{"formula": "Ru(0001), with a quarter layer of O in hcp hollows (2×2)", "case": "Si atom (bonded to 3 Cl and Si, and to O and Ru of the surface) of intact adsorbed Si2Cl6, coverage 0.99 per nm²", "xc": "r2SCAN+rVV10", "remark": "at best metastable, as a reacted form is lower", "d_min(Si–Cl) [Å]": 2.08, "longest Si–Cl bond length [Å]": 2.39, "d(Si–Si) [Å]": 2.48, "Si–O(surf) bond length [Å]": 1.78, "Si–Ru(surf) bond length [Å]": 2.49, "height h above the top non-H atom of the adsorbate-free slab [Å]": 1.3}
{"formula": "an extra O atom in amorphous WN", "case": "mean over cells, without zero-point energy", "xc": "RPBE on rescaled r2SCAN geometries", "remark": "not checked against measurements; the glass itself settled at a site, which makes this unsure; one hop may have a higher saddle; an unconverged hop may be higher; leaves out a cell with no converged saddle; for H in metallic glasses such barriers are mostly above the measured ones; a learned potential made the glass", "Ea,diff [eV]": 2.03}
{"formula": "InP", "sg": "F-43m", "case": "Lomer edge dislocation, Burgers vector 1/2⟨110⟩, line along ⟨110⟩, glide plane (001), core structure: 5/7 ring, dipole array with cores 21 Å apart", "xc": "HSE06 on r2SCAN geometries", "remark": "this method missed its lab check; the crystal between the cell's cores is strongly sheared", "highest occupied electronic state of the two cores, referenced to the bulk valence band edge (bulk Eg = 1.36 eV) [eV]": 0.44, "lowest unoccupied state above the bulk valence band maximum, over both dislocation cores, for a bulk band gap of 1.36 eV [eV]": 0.91}
{"formula": "Sn at the coincidence interface of Cu(111) with two sheets of graphene", "case": "one solute atom per 0.66 nm², matched at 12:13 surface cells, rotated by 16.1°, graphene strained by -1.5% and -1.5%", "xc": "rev-vdW-DF2", "remark": "the same calculation in r2SCAN missed its lab check; an idealized interface, with no sites tried inside the graphene", "free-surface minus interface segregation energy per solute atom (Rice-Wang, negative = embrittling), with the solute on the Cu fracture surface [eV]": -0.25}
{"formula": "CCHCHCHCHC(ads) on Mo(110)", "xc": "optB88-vdW//rev-vdW-DF2", "remark": "the same calculation in rev-vdW-DF2 missed its lab check", "ΔEf [CH4(g)/H2(g) reference] [eV]": 4.66}
{"formula": "amorphous In-Ga-Zn-O (In:Ga:Zn = 2:1:1)", "case": "O atom (bonded to 2 In and 1 Ga; 2.61 Å from the defect) at an O vacancy holding two H (charge 0; as two H on metals; the missing O was bonded to 2 Ga and 1 Zn; nearest metals Ga at 1.9 Å, Zn at 1.9 Å, Ga at 2.2 Å, Ga at 2.8 Å and In at 3.6 Å)", "xc": "LAK on r2SCAN geometries", "remark": "such values missed their lab check; a learned potential made the glass; includes a lasting rearrangement of the glass", "C_Q(¹⁷O) [MHz]": 5.12}
{"formula": "wurtzite GaN with Zn on 2.08% of the cation sites and O on 2.08% of the anion sites", "case": "stress-free, one quasi-random Ga47ZnN47O cell, single domain", "xc": "r2SCAN+rVV10", "remark": "this method missed its lab check", "d33 [pm/V]": 2.7, "d31 [pm/V]": -1.4, "d15 [pm/V]": -3.3, "clamped-film piezoelectric coefficient d33,f along c [pm/V]": 2.01}
{"formula": "Si(100) 2×1 with both atoms of every dimer bearing one H", "case": "etch step (*O)2(*SiH)SiF + HF(g) → (*O)2SiF2 + *SiH2 (HF breaking the Si-Si dimer bond; O inserted in two of its back bonds), 1.18 nm² cell", "xc": "HSE06-D3(BJ)//r2SCAN+rVV10", "remark": "r2SCAN+rVV10 missed its lab check on barriers", "barrier height measured from the adsorbed state [eV]": 1.73, "relative energy of the transition state, with the separated reactants as zero [eV]": 1.50, "reverse activation energy [eV]": 3.27}
{"formula": "Pd2LaSi2", "sg": "No. 139", "case": "averaged over orientations, single crystal with fully diffuse surfaces", "xc": "r2SCAN+SOC + a Boltzmann size-effect model", "remark": "not checked against measurements; its bulk resistivity comes from a calculation that missed its lab check", "square-wire resistivity at 295 K and 5 nm linewidth [μΩ-cm]": 48.1, "square-wire resistivity at 295 K and 10 nm linewidth [μΩ-cm]": 34.3, "square-wire resistivity at 295 K and 20 nm linewidth [μΩ-cm]": 27.2, "square-wire resistivity at 295 K and 50 nm linewidth [μΩ-cm]": 23.1}
{"formula": "iridium interstitial in hydrogenated silicon nitride glass (SiN:H), 20 at.% hydrogen", "case": "Fermi level at mid-gap", "xc": "r2SCAN", "remark": "not checked against measurements; the glass is a bond-switching model; no lower charge was tried", "thermodynamically stable charge state [e]": -1}
{"formula": "Si2N2O with an amorphous structure", "case": "reaction Si-O + HBr → Si-Br + H-O of one molecule with one Si-O bond, at one 1.63 Å bond picked for a low transition state and for a low product, with the attacked Si bonded to 3 O and 1 N, and the leaving O to 2 Si at an angle of 120° to the bond", "xc": "r2SCAN on r2SCAN+rVV10 geometries", "remark": "not checked against measurements; a learned potential made the glass", "pre-reactive complex energy relative to the separated reactants (free molecule and empty glass) [eV]": 0.69}
{"formula": "amorphous In-Ga-Zn-O (In:Ga:Zn = 1:3:2)", "case": "Zn atom (bonded to 4 O at 1.92 to 2.08 Å), defect-free, quenched sample 3", "xc": "r2SCAN", "remark": "such values missed their lab check; a learned potential made the glass", "C_Q (e²qQ/h) of ⁶⁷Zn [MHz]": 17.3, "EFG tensor asymmetry": 0.68}
{"formula": "glassy InGaZnO4", "case": "O atom (bonded to 1 In, 1 Ga and 2 Zn; 3.02 Å from the defect) at an O vacancy (charge 0; the missing O was bonded to 1 Ga and 3 Zn; nearest metals Ga at 1.5 Å, Zn at 1.5 Å, Zn at 2.6 Å, Zn at 2.7 Å and Ga at 3.6 Å)", "xc": "r2SCAN", "remark": "such values missed their lab check; a learned potential made the glass", "C_Q(¹⁷O) [MHz]": 3.25, "EFG tensor asymmetry": 0.78}
{"formula": "monoclinic (P21/c) ZrO2 with Gd on 12.5% of the cation sites and compensating vacancies on 3.12% of the O sites", "case": "clamped to the polar phase's (001) plane at 0% biaxial strain, in its own lowest orientation, one quasi-random Zr28Gd4O62 cell", "xc": "r2SCAN+rVV10", "remark": "not checked against measurements; 4f levels left out", "calculated band gap (counting any defect levels) [eV]": 4.02}
{"formula": "originally adsorbate-free (111) facet of bixbyite Y2O3 after an uptake of 4.6 HF per nm²", "case": "1.94 nm² cell", "xc": "r2SCAN+rVV10", "remark": "a rebuilt layer, which a real surface needn't reach", "ΔE_vac vs. the unmodified surface (referenced to the potential deep in the slab) [eV]": -1.37}
{"formula": "amorphous Si3N4 with 4.3 NH2 and 4.3 NH per 100 Å² of surface", "case": "reaction N-H* + TiBr4 → N-TiBr3* + HBr, 1.16 nm² cell", "xc": "ωB97M-V//r2SCAN+rVV10", "remark": "r2SCAN+rVV10 missed its lab check on barriers; its edge-sharing tetrahedra may be unusually reactive; one patch of a glass that a learned potential made; the saddle may be that of another motion; the slab has a lower form", "transition-state level, with the zero of energy at the separated reactants [eV]": -0.46}
{"formula": "isolated neutral Ca–Sb atom pair", "case": "lowest electronic state found, spin-unrestricted", "xc": "scalar-relativistic LDA", "remark": "unlike r2SCAN's", "number of excess majority-spin electrons at a distance of 0.4 Å": 1, "number of excess majority-spin electrons at a distance of 0.6 Å": 1}
{"formula": "hydrogenated amorphous silicon carbonitride (SiCN:H) with 39% H (modelled as Si36N22C28H54)", "case": "reaction Si-N + H2 → Si-H + H-N of one molecule with one Si-N bond, at one 1.77 Å bond picked as typical, with the attacked Si bonded to 1 N and 3 C, and the leaving N to 3 Si at angles of 113° and 119° to the bond", "xc": "rev-vdW-DF2 on r2SCAN+rVV10 geometries", "remark": "not checked against measurements; the glass is a bond-switching model", "pre-reactive complex energy relative to the separated reactants (free molecule and empty glass) [eV]": -0.11}
{"formula": "first-order saddle point on the gas-phase ligand-exchange pathway from MoCl5 + SiH2Cl2 to MoHCl4 + SiHCl3", "case": "doublet path", "xc": "ωB97X-V", "abs(ν_imag) [cm-1]": 102, "Mo–Si distance for the extra bond between the two reactants [Å]": 3.13, "Mo–Si Mayer BO (additional inter-reactant bond)": 0.21, "q_Hirshfeld (first reactant fragment) [e]": 0.03, "summed atomic spin populations Σρ_spin of the reactant 1 fragment": 1.01}
{"formula": "reaction Rh(EtCp)* + H* → Rh* + EtCpH* on Rh(211)", "case": "EtCpH: 1-ethylcyclopentadiene", "xc": "RPBE//rev-vdW-DF2", "remark": "this method puts whole depositions too far uphill", "energy change of the surface reaction, each species adsorbed on its own [eV]": 0.35}
{"formula": "gaseous Mg(NH2)(NEtMe)", "case": "name: amido(ethylmethylamido)magnesium", "xc": "binary-encounter-Bethe (BEB) theory on Hartree-Fock orbitals with an ωB97M-V threshold", "remark": "not checked against measurements", "8 eV total electron ionisation (EI) cross-section [Å²]": 0.144, "10 eV total electron ionisation (EI) cross-section [Å²]": 0.707, "12 eV total electron ionisation (EI) cross-section [Å²]": 1.46, "15 eV total electron ionisation (EI) cross-section [Å²]": 3.00, "20 eV total electron ionisation (EI) cross-section [Å²]": 6.45, "30 eV total electron ionisation (EI) cross-section [Å²]": 11.4}
{"formula": "α-aluminum oxide", "sg": "No. 167", "case": "point defect Fe_i, charge +1, spin 3/2, about Ci symmetry, nucleus: Al with 6 O at 1.84 to 2.03 Å and 1 Fe at 2.19 Å, 2.19 Å from the atom with the most spin, mean of 2 alike", "xc": "DD-PBE0 on HSE06 geometries", "e²qQ/h of ²⁷Al [MHz]": -6.20, "site spin magnetisation (Voronoi-cell integration) [electrons]": -0.019}
{"formula": "4H-SiC:P (P63mc, [P] = 1.3×10²¹ cm⁻³, 2.78% of C sites)", "case": "periodic array of neutral dopants, site beside 4 Si (hexagonal), at the undoped r2SCAN lattice, site symmetry 3m, no spin-orbit coupling", "xc": "r2SCAN", "remark": "not checked against measurements; another form is close in energy, and other methods may prefer it", "dopant scattering strength for electrons 0.40 eV from the band edge at scattering vector 0.79 Å⁻¹, as rms matrix element times cell volume [eV Å³]": 43}
{"formula": "amorphous In-Ga-Zn-O (In:Ga:Zn = 2:1:2)", "case": "O atom (bonded to 1 In and 3 Zn; 2.58 Å from the defect) at interstitial H (charge -1; as H on metal; nearest metals Zn at 1.5 Å, Zn at 1.9 Å, Zn at 2.3 Å, In at 2.7 Å and Zn at 3.3 Å)", "xc": "LAK on r2SCAN geometries", "remark": "such values missed their lab check; a learned potential made the glass; usually not the lowest form at this charge; includes a lasting rearrangement of the glass", "C_Q(¹⁷O) [MHz]": -2.78}
{"formula": "isolated neutral Be–Cr atom pair", "case": "lowest electronic state found, classical scattering by the repulsive part of the potential, by centre-of-mass energy", "xc": "scalar-relativistic CCSD(T)", "remark": "not checked against measurements", "transport cross section at 100 eV [Å²]": 1.70, "transport cross section at 300 eV [Å²]": 0.895, "transport cross section at 1000 eV [Å²]": 0.364, "transport cross section at 3000 eV [Å²]": 0.141}
{"formula": "encounter complex for gas-phase conversion of SiCl(CH3)3 and BH3 into SiH(CH3)3 and BH2Cl by ligand exchange", "case": "singlet", "xc": "ωB97X-D3(BJ)", "S − ΣS(free reactants) at 298 K, 1 bar [J/(mol K)]": -117.3, "q_Hirshfeld (first reactant fragment) [e]": 0.27}
{"formula": "Si2N2O on (001) silicon", "case": "Si dangling bond (backed by three Si, a centre of the Pb family) near the interface, 0.8 Å into the Si from interface 1, total charge 0, reaction: Si• + H2 → Si-H + H", "xc": "r2SCAN+rVV10", "remark": "one path at one site in one model; the released atom ends up bonded, not free; an end point may not be fully relaxed; the same calculation in HSE06 missed its lab check", "ΔE(∞), reactants and products each at infinite separation [eV]": 1.39}
{"formula": "zirconium dioxide (ZrO2)", "sg": "No. 29", "case": "point defect Co_i", "xc": "HSE06", "remark": "a lower state may be missing; less sure for a partly filled d or f shell; the host's gap may be too narrow; this method missed its lab check", "(3+/2+) level relative to the valence band maximum [eV]": 1.71, "(3+/2+) level's depth below the conduction band minimum [eV]": 3.81, "(2+/1+) level relative to the valence band maximum [eV]": 2.88, "(2+/1+) level's depth below the conduction band minimum [eV]": 2.65, "(1+/0) level relative to the valence band maximum [eV]": 4.24, "(1+/0) level's depth below the conduction band minimum [eV]": 1.29}
{"formula": "amorphous Ga-Zn mixed oxide with a molar Ga-to-Zn ratio of 1:2", "case": "Zn atom (bonded to 4 O; 2.78 Å from the defect) at an O vacancy (charge 0; the missing O was bonded to 2 Ga and 2 Zn; nearest metals Ga at 1.6 Å, Ga at 1.7 Å, Zn at 2.6 Å, Zn at 2.8 Å and Zn at 3.3 Å)", "xc": "LAK on r2SCAN geometries", "remark": "such values missed their lab check; a learned potential made the glass; includes a lasting rearrangement of the glass", "C_Q (e²qQ/h) of ⁶⁷Zn [MHz]": 33.5}
{"formula": "Cu2O(100) with bridging OH at an areal density of 5.6/nm², standing in for copper's native oxide", "case": "reaction O-H* + HfCl4 → O-HfCl3* + HCl at a full inhibitor layer of (dimethylamino)trimethylsilane (bound by SiMe3(NMe2) + H* → SiC3H9* + C2H7N; 2.8 per nm²), less one molecule per cell,, 1.43 nm² cell", "xc": "r2SCAN+rVV10", "remark": "not checked against measurements", "transition-state level, with the zero of energy at the separated reactants [eV]": -0.78, "barrier height measured from the adsorbed state [eV]": 0.94, "ΔETS, inhibited minus uninhibited surface, each at its best site [eV]": 0.14, "reaction energy with the products still adsorbed, referenced to the separated reactants [eV]": -0.87, "energy of the separated products relative to the separated reactants [eV]": -0.68}
{"formula": "Ta(CO)4 on the Si-terminated (10-12) surface of TaSi2", "xc": "rev-vdW-DF2", "remark": "the surface itself rearranges", "longest C–O bond in the adsorbed species [Å]": 1.36}
{"formula": "amorphous WO3 with 4.1 OH per nm² (a model of tungsten's native oxide)", "case": "reaction [C4H12NSi]H* + MoCl5 → [C4H12NSi]MoCl4* + HCl at a full inhibitor layer of bis(dimethylamino)dimethylsilane (bound by SiMe2(NMe2)2 + 2 H* → SiC4H13N* + C2H7N; 2.0 per nm²), less one molecule per cell,, 1.46 nm² cell, gas at 10 Pa", "xc": "transition-state theory on optB88-vdW//r2SCAN+rVV10", "remark": "not checked against measurements; from a constrained structure, not a true saddle; one patch of a glass that a learned potential made; with estimated vibrations", "lg(k/s⁻¹) for the reaction starting from the adsorbed state, 400 °C": -13.5}